Computed values

Calculations on Mo in Im-3m (under a constant hydrostatic pressure of 8 GPa, in tension along [100], other stresses relaxed, stress and strain counted from the hydrostatic state) with GGA-PBEsol (remark: not checked against measurements) yield an ideal tensile strength (first maximum of the true stress) of 32.1 GPa and a critical engineering strain ε<sub>c</sub> at peak tensile stress of 12.5 %.
Calculations on the reaction Al(CH3CH(CH2)CH3)2(iPr-amd)* → Al(CH3CH(CH2)CH3)2* + iPr-amd* on Al/Ni-terminated NiAl(110) (iPr-amd: N,N'-diisopropylacetamidinate) with harmonic transition-state theory on r2SCAN+rVV10//rev-vdW-DF2 (remark: the same calculation in rev-vdW-DF2 missed its lab check on barriers; a much lower path may exist; only an estimate, as no saddle converged) yield a 200 °C forward rate constant, log10(k/s⁻¹) of -4.0, a 300 °C forward rate constant, log10(k/s⁻¹) of -1.4, a 400 °C forward rate constant, log10(k/s⁻¹) of 0.5, a log10 k<sub>b</sub> (s⁻¹ per site, unit coverages) at 300 °C of -5.1 and a base-10 logarithm of the reactive sticking coefficient at 300 °C of -10.4.
With r²SCAN, we obtain for the jump of one solute Pd atom into a neighboring Ru vacancy in Ru in P63/mmc (2.64 Å jump with fractional vector 0.33, 0.67, 0.5) (remark: not checked against measurements) an activation barrier for the jump of 1.92 eV.
With r2SCAN+rVV10, we obtain for r-TiO<sub>2</sub> (rutile phase) ((001) film strained 50% of the way to the lattice of MoO2, space group I-4) (remark: not checked against measurements) an oxygen character of the valence-band-edge states of 0.94, a titanium character of the valence-band-edge states of 0.06 and a relative contribution of Ti orbitals to the CB edge of 0.96.
Calculations on O vacancy near the amorphous SiO<sub>2</sub>/amorphous InGaZnO<sub>4</sub> interface (model 2) (5.4 Å into the amorphous SiO2 from interface 1, total charge +1, reaction: Si-H-Si → Si-Si + H on a nearby anion) with r²SCAN (remark: one path at one site in one model; not checked against measurements) yield an activation energy of the forward reaction of 2.18 eV.
With HSE06 on r2SCAN geometries, we obtain for the Si recoil in cubic silicon (Si) in Fd-3m (bonded to 4 Si, 144-atom cell at 0 K, kicked along [0.78 0.26 1], 25° from pointing at a bonded neighbour, on a line that passes 0.9 Å from the Si atom 3.7 Å ahead, one trajectory after a recoil of 20.6 eV) (remark: not checked against measurements) a maximum potential energy along the trajectory relative to the perfect crystal of 18.60 eV.
With B2GP-PLYP-D3(BJ)//ωB97X-D3(BJ), we obtain for the gas-phase DI channel e⁻ + SiClBrI<sub>2</sub> → 2e⁻ + SiClI<sub>2</sub>⁺ + Br (remark: not checked against measurements) a minimum energy thermochemically required for the reaction at 0 K of 10.98 eV.
Calculations on a 4-layer stack of H-MoTe2 in AbA BcB AbA BcB stacking (sites lettered from the bottom, anions in capitals) with rev-vdW-DF2 with spin-orbit coupling (remark: not checked against measurements) yield a mean on-site electrostatic potential of layer 2 with respect to that of layer 1 (layers labeled from the bottom) of -45.1 mV, a mean on-site electrostatic potential of layer 3 with respect to that of layer 2 (layers labeled from the bottom) of 51.6 mV and a mean on-site electrostatic potential of layer 4 with respect to that of layer 3 (layers labeled from the bottom) of -62.1 mV.
With transition-state theory on optB88-vdW//r2SCAN+rVV10, we obtain for the reaction MoCl5 → MoCl4* + Cl* at a full inhibitor layer of acetylacetone (enol) (bound by Hacac + OH* → C5H7O2* + H2O; 2.0 per nm²) on OH-terminated amorphous TiO<sub>2</sub> (4.1 OH nm⁻²) (1.46 nm² cell, gas at 10 Pa) (remark: not checked against measurements; from a constrained structure, not a true saddle; one patch of a glass that a learned potential made; the top may be a constrained point on the way into the layer; with estimated vibrations) a log10 of the forward rate constant from the adsorbed state (s⁻¹) at 400 °C of 11.8.
Calculations on t-HfO<sub>2</sub> (space group P42/nmc) with 6.25% Sn on cation sites and 3.12% uncompensated V_O per O site (stress-free, one quasi-random Hf30Sn2O62 cell) with r2SCAN+rVV10 (remark: this method missed its lab check; the tetragonal cell is distorted, and is tetragonal only on average; the cell is held, and may deform if free) yield an average low-frequency dielectric constant at constant strain of 42.1, a smallest principal value of ε<sub>r</sub>^S (static) of 20.0, an intermediate principal clamped static permittivity ε^S of 49.9 and a largest principal static dielectric constant at fixed strain of 56.4.
With r²SCAN, we obtain for an O atom (bonded to 2 In and 2 Zn; 3.69 Å from the defect) at interstitial H (charge -1; as a hydroxyl; nearest metals Zn at 2.6 Å, In at 2.7 Å, In at 2.8 Å, Zn at 2.9 Å and Zn at 2.9 Å) in amorphous InZnO_x (In/Zn = 1/3) (remark: such values missed their lab check; a learned potential made the glass; it may ionize in a larger cell; metals trap two of the electrons, and in HSE06 such forms are almost never as stable as charge +1) a ¹⁷O QCC (C_Q) of -2.42 MHz and a quadrupolar asymmetry parameter η<sub>Q</sub> of 0.36.
Calculations on the unimolecular decomposition of RuH<sub>2</sub>Cl<sub>2</sub>(g) to RuHCl<sub>2</sub>(g) and H(g) with B2GP-PLYP-D3(BJ)//ωB97X-D3(BJ) (remark: not checked against measurements) yield a bond dissociation energy at 0 K of 2.43 eV.
Calculations on the gas-phase dissociative ionization e⁻ + SnCpMe3 → SnMe3⁺ + Cp + 2 e⁻ with r2SCAN-D4//ωB97X-D3(BJ) (remark: not checked against measurements) yield a minimum energy thermochemically required for the reaction at 0 K of 8.66 eV.
With transition-state theory on rev-vdW-DF2//r2SCAN+rVV10, we obtain for the reaction O-[C4H12NSi]* + HfI4 → O-HfI3* + [C4H12NSi]I at a full inhibitor layer of bis(dimethylamino)dimethylsilane (bound by SiMe2(NMe2)2 + H* → SiC4H12N* + C2H7N; 2.1 per nm²) on OH-terminated amorphous SiO<sub>2</sub> (4.1 OH nm⁻²) (1.45 nm² cell, gas at 10 Pa) (remark: not checked against measurements; one patch of a glass that a learned potential made; the slab has a lower form; with estimated vibrations) a log10 of the forward rate constant from the adsorbed state (s⁻¹) at 250 °C of -1.7.
With r2SCAN+rVV10, we obtain for oxygen-deficient ferroelectric o-phase ZrO<sub>2</sub> (Pca2_1), uncompensated, O-site vacancy fraction 6.25% (stress-free, Zr32O60 cell, single domain, axis 1 the long one and 3 along the polarization as counted from fluorite) (remark: not checked against measurements) a piezoelectric coefficient e<sub>33</sub> of -2.48 C/m², a piezoelectric coefficient e<sub>31</sub> of -1.33 C/m², a piezoelectric coefficient e<sub>32</sub> of -1.76 C/m², a piezoelectric coefficient e<sub>15</sub> of -0.19 C/m² and a piezoelectric coefficient e<sub>24</sub> of 0.68 C/m².
With r2SCAN-D4//ωB97X-D3(BJ), we obtain for the gas-phase dissociation CuCl(PMe3) → Cu(PMe3) + Cl (remark: not checked against measurements) a bond dissociation energy at 0 K of 5.20 eV.
With GGA-PBEsol, we obtain for a single Ir adatom on Cu(100) under 1.5% of biaxial compression (remark: the same calculation in r2SCAN+rVV10 missed its lab check on metal adatoms) an energy change on adsorbing an isolated atom on the surface (negative if bound) of -5.705 eV.
Calculations on Pca2₁ HfO<sub>2</sub> ((111) film at +3% biaxial strain) with r2SCAN+rVV10 yield a mean Z* of Hf of 5.20 e and a mean Z* of O of -2.60 e.
Calculations on the bond-breaking step that turns adsorbed Al(CH<sub>3</sub>)ClI into adsorbed Al(CH<sub>3</sub>)Cl plus iodine adatom on Al/Sc-terminated Al<sub>3</sub>Sc(111) with optB88-vdW//rev-vdW-DF2 (remark: this method puts whole depositions too far uphill) yield a reaction energy for separately adsorbed reactants and products of -0.13 eV.
With LAK on r2SCAN geometries, we obtain for an O atom (bonded to 4 Zn; 3.25 Å from the defect) at interstitial H (charge +1; as a hydroxyl; nearest metals Zn at 2.3 Å, Zn at 2.4 Å, Zn at 2.5 Å, Zn at 2.7 Å and Zn at 3.0 Å) in amorphous Ga-Zn oxide (Ga:Zn = 1:5) (remark: such values missed their lab check; a learned potential made the glass; the sign means little, as η is near 1) a ¹⁷O QCC (C_Q) of 1.53 MHz.
Calculations on cleavage of the Si–O bond in Si(CH<sub>3</sub>)(OH)<sub>2</sub>-OSiH<sub>3</sub>, a molecular model of low-k organosilicate glass, by aqueous NH<sub>3</sub> (3 further explicit waters, etchant at 1 mol/L, associative path) with r2SCAN-D4/SMD//B3LYP-D4 (remark: this method missed its lab check; the change with temperature is unreliable) yield a log10(k<sub>Eyring</sub>/s⁻¹) per bond at 80 °C with 1 mol/L etchant of -3.7.
With RPBE, we obtain for B2 YIn in Pm-3m an a-axis lattice constant of 3.809 Å. Measurements on YIn (Pm-3m) find a = 3.806 Å (CsCl type, 298 K).
With HSE06-D3(BJ)//r2SCAN+rVV10, we obtain for the reaction Ru(tmm)(CO)3 → Ru(tmm)(CO)2* + CO (Ru(tmm)(CO)3 = tricarbonyl(trimethylenemethane)ruthenium) at a full inhibitor layer of butanethiol (bound by BuSH + OH* → C4H9S* + H2O; 3.1 per nm²) on amorphous Ta2O5 with 4.7 OH per nm² (1.27 nm² cell) (remark: not checked against measurements; one patch of a glass that a learned potential made; the slab has a lower form) a reaction energy with the products still adsorbed, referenced to the separated reactants of 0.95 eV and a reaction energy from the separated reactants to the separated products of 0.97 eV.
With r2SCAN+rVV10, we obtain for one Ar atom in amorphous Al2SiO5 (at one cell's bottleneck, in a ring of 5 Al, 2 Si and 7 O atoms, centred 1.48 Å from the nearest atom of the undisturbed glass, closest contact Ar to O 2.46 Å, at the transition state) (remark: a learned potential made the glass; bonds of the glass change) a harmonic vibrational frequency of the guest's highest mode with the glass atoms frozen of 300 cm-1 and a guest harm. vib. freq. (2nd highest, glass fixed) of 190 cm-1.